First-principles data

RPBE run on single cobalt adatom on Ru(0001) whose surface layer is a quarter Bi (remark: the same calculation in r2SCAN+rVV10 missed its lab check on metal adatoms; the adatom is metastable, as it's lower once it enters or rearranges the surface; the clean slab's structure differs between functionals; the added element's arrangement is assumed) finished: adsorption energy from the free atom (negative if bound) = -3.149 eV
HSEsol run on B1 magnesium oxide, defect pair of substitutional Na on the Mg site and substitutional Na on the Mg site, lowest-energy configuration for each charge state (remark: the supercell may bias an open shell's anisotropy; not checked against measurements) finished: lowest principal value of the elastic dipole (positive if it expands the crystal) (charge -1, Fermi level at the valence band top) = 8.8 eV, middle principal value of the elastic dipole (positive if it expands the crystal) (charge -1, Fermi level at the valence band top) = 12.5 eV, highest principal value of the elastic dipole (positive if it expands the crystal) (charge -1, Fermi level at the valence band top) = 13.8 eV
r2SCAN + T-matrix and Boltzmann transport run on m-hafnia, substitutional Fe on the Hf site, q = -2, S = 4/2, without phonon–carrier scattering, orientational average (remark: this method missed its lab check on dopants that give free carriers; the defect's scattering is probably a little low; leaves out scattering by the defect's spin or reorientation; the host's anharmonic force constants fit less well than usual) finished: lattice thermal conductivity at 300 K (1e17 defects/cm³) = 13.0 W/(m K), lattice thermal conductivity at 300 K (1e18 defects/cm³) = 13.0 W/(m K), lattice thermal conductivity at 300 K (1e19 defects/cm³) = 12.8 W/(m K), lattice thermal conductivity at 300 K (1e20 defects/cm³) = 11.2 W/(m K), lattice thermal conductivity at 300 K (1e21 defects/cm³) = 6.38 W/(m K)
PBEsol ΔSCF on r2SCAN+rVV10 geometries run on α-cristobalite SiO2(101) with 4.9 Q³ silanols/nm², surface O atom (bonded to H and Si, and to W of the adsorbate; donating an H bond to O; 0.1 Å below the adsorbate-free surface's top heavy atom) beside the adsorbed product of the step O-WCl3(OH)* + H2O → O-WCl2(OH)2* + HCl (earlier: WCl5 binds at O-H and loses Cl as HCl, then H2O replaces the grafted group's Cl with OH, releasing HCl), 0.61 nm⁻² coverage (remark: its lab check passed, but had no case like this; the product may have lower forms) finished: core-level O 1s binding energy (from the vacuum level of the adsorbate-free surface, calibrated to one measured line) = 539.39 eV, core-level O 1s binding-energy shift (relative to the substrate's own line) = 1.44 eV
r2SCAN+rVV10 with HSE06 band edges run on 3R-MoS2 (space group R3m), interstitial K (remark: a lower state may be missing) finished: highest stable charge = 1 e, lowest stable charge = 0.00 e
CCSD(T)//ωB97X-D3(BJ) run on gas-phase dissociative electron attachment e⁻ + MoCpCl(CO) → MoCpCl⁻ + CO (remark: not checked against measurements; some of this molecule's thresholds have a large triples correction) finished: thermochemical threshold energy at 0 K = 0.32 eV
TASK run on V_O near the HfO2/GaAs(110) interface, 0.8 Å into the amorphous HfO2 from interface 1, the upper (110) face of GaAs against HfO2, at a site bonded to 1 Ga + 2 Hf (remark: one site in one model; one charge is only metastable; the same calculation in HSE06 missed its lab check) finished: transition level above valence band of GaAs (+1/0) = -0.44 eV
rev-vdW-DF2 run on H/D0_23-ZrAl3(110) (Al-terminated), with H as atoms, surface cell area 1.47 nm² (remark: not checked against measurements; lies above a mixture of thinner and denser layers in rev-vdW-DF2) finished: mean formation energy per adsorbate (10.2 per nm², against H2(g)) = -0.13 eV, mean formation energy per adsorbate (14.3 per nm², against H2(g)) = -0.08 eV, mean formation energy per adsorbate (16.3 per nm², against H2(g)) = -0.07 eV
ωB97M-V//r2SCAN+rVV10 run on GaMe3 adsorbed on diamond(111), with one H on each top C atom, coverage 1.14 per nm², intact (remark: not checked against measurements) finished: adsorption energy (negative if bound) = -0.52 eV
PBEsol ΔSCF on r2SCAN+rVV10 geometries run on clean AlN(10-10), Cl atom (in Cl3Si; bonded to Si, and to Al of the surface; Cl-Si 2.14 Å, Cl-surface Al 2.42 Å) of the adsorbed product of the step Si2Cl6 → SiCl3* + SiCl3* (SiCl3 = trichlorosilyl), 1.08 nm⁻² coverage (remark: its lab check passed, but had no case like this; the product may have lower forms) finished: core-level Cl 2p3/2 binding energy (from the vacuum level of the adsorbate-free surface, calibrated to one measured line) = 205.71 eV
ωB97M-V//ωB97X-D3(BJ) run on gas-phase dissociation V(NtBu)F3⁻ → V(NtBu)F2 + F⁻ (remark: not checked against measurements; the double hybrid and the other functionals disagree) finished: dissociation energy at 0 K = 3.77 eV
r2SCAN-D4//ωB97X-D3(BJ) run on gas-phase dissociation NiMe2(tmeda) → NiMe2 + tmeda, tmeda: tetramethylethylenediamine (remark: not checked against measurements; a ground state's spin is unsure) finished: bond dissociation energy at 0 K = 2.03 eV
r²SCAN run on amorphous In-Zn oxide (In:Zn = 1:1), O atom (bonded to 2 In and 2 Zn; 3.74 Å from the defect) at interstitial H (charge -1; as a hydroxyl; nearest metals In at 2.5 Å, In at 2.7 Å, In at 2.8 Å, In at 2.8 Å and In at 3.1 Å) (remark: such values missed their lab check; a learned potential made the glass; it may ionize in a larger cell; metals trap two of the electrons, and in HSE06 such forms are almost never as stable as charge +1) finished: quadrupole coupling C_Q of ¹⁷O = 2.59 MHz, field-gradient asymmetry η = 0.47
HSE run on alpha-aluminum oxide (space group R-3c, rhombohedral), defect pair of substitutional Y on the Al site and substitutional Mg on the Al site, charge 0, spin 1/2, about C1 symmetry, nucleus: Mg with 6 O at 1.90 to 2.30 Å, part of the defect, 2.3 Å from the atom with the most spin (remark: the isotropic part lacks core polarization) finished: principal ²⁵Mg hyperfine value (smallest in size) = 2.74 MHz, principal ²⁵Mg hyperfine value (middle in size) = 3.04 MHz, principal ²⁵Mg hyperfine value (largest in size) = 3.33 MHz
binary-encounter-Bethe (BEB) theory on G0W0 levels//ωB97X-D3(BJ) run on gaseous MoS, name: molybdenum monosulfide (remark: not checked against measurements) finished: total electron-impact ionization cross section at 8 eV = 0.109 Å², total electron-impact ionization cross section at 10 eV = 0.859 Å², total electron-impact ionization cross section at 12 eV = 2.40 Å², total electron-impact ionization cross section at 15 eV = 4.53 Å², total electron-impact ionization cross section at 20 eV = 7.03 Å², total electron-impact ionization cross section at 30 eV = 9.78 Å²
RPBE at r2SCAN's lattice run on wurtzite gallium nitride, defect pair of interstitial N and interstitial N, charge 0, C1 symmetry, local vibrational mode: the 2nd highest of 7 found about its light atoms, mainly a stretch of N-N finished: harmonic wavenumber = 1163 cm-1
RPBE//rev-vdW-DF2 run on N2H4 on acac-precovered Mo(321) (1.8 acac/nm²), 1.67 nm² cell, acac: acetylacetonate (remark: the same calculation in rev-vdW-DF2 missed its lab check on clean surfaces; the layer has a lower arrangement that the search missed; the clean surface's cell may differ in width) finished: change in adsorption energy from the clean surface (positive if weaker) = 0.26 eV
r2SCAN+rVV10 run on H/Si(110) (H-capped everywhere but the reacting site), gain peak (mostly the Si-H stretch of SiH bonded to Ge) in the infrared difference spectrum (after less before, reacting groups only, field normal to the surface, 20 cm-1 line width) of the step SiH2Cl* → SiH* + HCl(g) (at two bonded surface atoms (Ge-SiH2Cl and Ge-H)), cell area 1.3 nm² (remark: not checked against measurements; the product may have lower forms) finished: infrared intensity gained (per cell, as that of one line of the same height) = 6.6 km/mol
LAK on r2SCAN geometries run on amorphous In-Ga-Zn oxide (In:Ga:Zn = 1:3:2), O atom (bonded to 1 In, 1 Ga and 2 Zn; 2.92 Å from the defect) at an O vacancy holding one H (charge +1; as H on metal; the missing O was bonded to 2 Ga and 1 Zn; nearest metals Ga at 1.8 Å, Ga at 1.9 Å, Zn at 2.2 Å, Ga at 2.9 Å and Zn at 3.4 Å) (remark: such values missed their lab check; a learned potential made the glass) finished: quadrupole coupling C_Q of ¹⁷O = -2.58 MHz
rev-vdW-DF2 run on bare GaAs(110), band of the antisymmetric deformation of CH3 bonded to N (3 modes per cell) at the reacting site after the step SiMe3(NMe2) → SiMe3* + NMe2*, cell area 1.4 nm² (remark: the product may have lower forms) finished: harmonic wavenumber (intensity-weighted mean) = 1445 cm-1
r²SCAN run on amorphous ternary oxide containing indium and gallium in a mole ratio of 3 to 1, O atom (neighbours Ga at 1.82 Å (which has 3 O), In at 2.19 Å (6 O), In at 2.24 Å (6 O), In at 2.56 Å (6 O); 2.87 Å from the defect) at an O vacancy (charge +1; the missing O was bonded to 2 In and 1 Ga; nearest metals Ga at 1.7 Å, In at 2.3 Å, In at 2.4 Å, In at 3.1 Å and Ga at 3.5 Å) (remark: not checked against measurements; a learned potential made the glass; this form is never the stable one in HSE06) finished: isotropic ¹⁷O hyperfine coupling = -33.5 MHz, principal ¹⁷O hyperfine value (smallest in size) = -20.5 MHz, principal ¹⁷O hyperfine value (middle in size) = -20.7 MHz, principal ¹⁷O hyperfine value (largest in size) = -59.2 MHz
LAK on r2SCAN geometries run on a-InGaZnO4 at a low density of 5.53 g/cm³, Ga atom (neighbours O at 1.83, 1.84, 1.86 and 1.91 Å; nearest metal In at 3.02 Å; 5.27 Å from the defect) at an O vacancy holding one H (charge 0; as H on metal; the missing O was bonded to 1 In and 2 Zn; nearest metals Zn at 1.5 Å, Zn at 2.2 Å, In at 2.3 Å, Ga at 3.0 Å and Zn at 3.4 Å) (remark: not checked against measurements; a learned potential made the glass; it may ionize in a larger cell; the isotropic part lacks core polarization; this form is never the stable one in HSE06) finished: isotropic ⁶⁹Ga hyperfine coupling = 45.5 MHz, principal ⁶⁹Ga hyperfine value (smallest in size) = 43.2 MHz, principal ⁶⁹Ga hyperfine value (middle in size) = 43.3 MHz, principal ⁶⁹Ga hyperfine value (largest in size) = 50.0 MHz
PBEsol on rescaled r2SCAN geometries run on NbAl3 (niobium trialuminide) (space group I4/mmm, tetragonal), interstitial N atom, N2 partial pressure of 1 bar, provided no compound precipitates (remark: not checked against measurements) finished: log10 of the solubility in N atoms per host atom (100 °C) = -11.3, log10 of the solubility in N atoms per host atom (400 °C) = -8.4, log10 of the solubility in N atoms per host atom (800 °C) = -6.9
PBEsol on HSE06 geometries run on monoclinic zirconium dioxide (space group P2_1/c, monoclinic), defect pair of substitutional N on the O site and substitutional N on the O site, charge +1, spin 1/2, on the O site with 3 Zr at a mean 2.09 Å and the O site with 3 Zr at a mean 2.09 Å, about C1 symmetry, nucleus: Zr with 5 O at 2.10 to 2.19 Å and 2 N at 2.11 to 2.21 Å, 2.11 Å from the atom with the most spin finished: quadrupole coupling eQVzz/h of ⁹¹Zr = -44.9 MHz, net spin on the atom (in its Voronoi cell) = 0.005 electrons